formula, space group, case, method, remark, result
Sr3CuZn3, Imm2, -, r2SCAN, -, enthalpy of formation -0.18 eV per atom
Ni2GaS3, Pnma, -, r2SCAN, -, magnetic moment per atom 0.00 μB/atom
MgZrO3, R3c, -, r2SCAN, -, elastic shear modulus 89 GPa; elastic modulus (E) 226 GPa
Cr2ZrO8, P-3m1, -, r²SCAN+rVV10, -, average volume per atom 13.7 Å^3/atom
Cu3InO6, R-3, -, r2SCAN, -, magnetic moment per atom 0.00 μB/atom
spinel Mg2GeO4, -, interstitial Mg (Mg_i), "the study of a defect (r²SCAN, against HSE06's band edges, with one trapped carrier's self-interaction removed)", -, "formation energy of the defect with the Fermi level at mid-gap, under growth conditions that favour it 3.55 eV; ΔE_f of the interstitial (E_F at mid-gap, μ of the pure element) 0.64 eV"
PrCuGa2, Cmmm, -, r2SCAN, 4f levels left out, calculated electronic band gap 0.00 eV
RuIr2Si2, P-6m2, "(11-23) surface, another cut", r2SCAN, perhaps lowered by a distortion, γ_surf 1.25 J/m^2